First-principles data

rhombohedral BiIn2GaO6 (space group R3)
functional: DFT (PBE)
lowest optical phonon at the zone centre (negative if imaginary): 102.6 cm⁻¹

Li6SbBi (space group R-3m), +0.5% biaxial strain in the (0001) plane
functional: DFT (PBEsol)
lowest optical phonon at the zone centre (negative if imaginary): 56.51 cm⁻¹

Sr3SSe2 (space group P-6m2)
functional: DFT (PBE)
lowest optical phonon at the zone centre (negative if imaginary): 34.62 cm⁻¹

Zr3Ni3Sb4 (space group I-43d)
functional: PET-OMAD-S (machine-learned potential)
lowest optical phonon at the zone centre (negative if imaginary): 78.06 cm⁻¹

trigonal GaAl2PAs2 (space group P3m1), at 1.5 GPa
functional: DFT (PBEsol)
lowest optical phonon at the zone centre (negative if imaginary): 58.47 cm⁻¹
mean electronic relative permittivity: 10.07

monoclinic W4SSe6Te (space group Cm)
functional: PET-OMat-S+D3(BJ) (machine-learned potential)
lowest optical phonon at the zone centre (negative if imaginary): 21.42 cm⁻¹

tetragonal SnCdS2 (space group P4/mmm), uniaxially strained by +2% along [100]
functional: DFT (PBEsol)
lowest optical phonon at the zone centre (negative if imaginary): 49.31 cm⁻¹

rhombohedral Sb2Se2Te (space group R-3m)
functional: PBE+D3(BJ)
lowest optical phonon at the zone centre (negative if imaginary): 58.15 cm⁻¹

tetragonal Hg2SSe (space group P-4m2)
functional: DFT (PBE)
lowest optical phonon at the zone centre (negative if imaginary): 21.75 cm⁻¹

MoSTe (space group R3m)
functional: r2SCAN+rVV10
lowest optical phonon at the zone centre (negative if imaginary): 164.8 cm⁻¹

orthorhombic InGaTe2H2 (space group Pmm2)
functional: PET-MAD-S 1.6 (machine-learned potential)
lowest optical phonon at the zone centre (negative if imaginary): -120.5 cm⁻¹

tetragonal PtS, (001) biaxial strain, ε = +0.75%
functional: PET-MAD-S 1.6 (machine-learned potential)
lowest optical phonon at the zone centre (negative if imaginary): 107.0 cm⁻¹